Compound, Space group, Case, Method, Remark, Result
gas-phase silylation Si(CH3)3(N(CH3)2) + Si2H6 → CH3Si(CH3)2SiH3 + SiH3N(CH3)2, -, -, PW6B95-D3(BJ)//ωB97X-D3(BJ), not checked against measurements, activation enthalpy at 298 K relative to the separated reactants on the singlet surface 165.3 kJ mol⁻¹
loss of neutral Fe from gas-phase Fe(NO)⁺ to give NO⁺, -, -, ωB97M-V//ωB97X-D3(BJ), not checked against measurements; spin-contaminated, 0 K dissociation energy 3.07 eV
amorphous In-Ga-Zn oxide (In:Ga:Zn = 3:1:1), -, "Ga atom (bonded to 5 O; 3.28 Å from the defect) at an O vacancy holding one H (charge +1; as H on metal; the missing O was bonded to 3 In; nearest metals In at 2.1 Å, In at 2.1 Å, In at 2.1 Å, Ga at 3.5 Å and In at 3.8 Å)", DFT-r2SCAN, such values missed their lab check; a learned potential made the glass, nuclear quadrupole coupling constant C_Q of ⁷¹Ga 16.2 MHz; electric field gradient asymmetry parameter 0.87
β-Si3N4(0001) with 6.0 NH2 and 6.0 NH per nm², -, "N atom (in C4H14HfN3; bonded to 2 C and Hf; one of 2 alike) of the adsorbed product of the step N-Hf(NMe2)3* + NH3 → N-Hf(NH2)(NMe2)2* + HNMe2 (earlier: Hf(NMe2)4 binds at N-H and loses NMe2 as HNMe2), coverage 0.67 per nm²", PBEsol ΔSCF on r²SCAN+rVV10 geometries, not checked against measurements; the product may have lower forms, N 1s binding energy shift relative to N bonded to 2 C and one Hf in gas-phase TDMAH -1.78 eV
gaseous Ti(C6H6NO)2(NMe2)2 (C6H6NO has SMILES Cc1cccc([O-])n1), -, "from the crystal with space group P-1, 2 formula units per primitive cell", rev-vdW-DF2, -, net dipole moment 2.47 D; average titanium–oxygen bond length 2.023 angstrom; average titanium–nitrogen bond length 2.089 angstrom
diamond cubic Si, Fd-3m, "B_Si–Pt_Si pair, charge 0, Cs but nearly C3v symmetry, local vibrational mode: the highest of 2, mainly a stretch of Si-B", DFT-r2SCAN, -, KE(defect B)/KE(mode) 0.77; mode KE fraction on one Si (2.05 Å from defect B) 0.17; mode KE fraction on one Si (2.08 Å from defect B) 0.02; mode KE fraction on one Si (2.09 Å from defect B) 0.02; displacement angle θ relative to ⟨111⟩ (defect B) 5 degrees
Janus S–W–Te monolayer (H-WSTe) placed S face down on single-layer MoSe2 with the AbA CbC stacking pattern, -, "registry given bottom first, anions in caps, strained to a shared lattice constant a", optB86b-vdW, not checked against measurements, theoretical energy band gap 0.6 eV
inward diffusion of H at the Al-terminated γ-TiAl(110) surface, -, "indices of the four-atom cell, 1.5 H atoms/nm², from its most stable site up to 2.15 Å deep to that 2.15 to 4.3 Å deep", rev-vdW-DF2, not checked against measurements, overall electronic energy barrier (w/o ZPVE) 0.46 eV; ZPE correction to Ea 0.05 eV; preexponential factor A at 300 °C 5.8e+12 s⁻¹